Calculated properties

KHgS (space group C2/m), (001) surface, 14.2 Å film by r2SCAN+rVV10 (remark: doubtful: it includes the strain energy of another functional's geometry) → surface energy σ 0.27 J/m²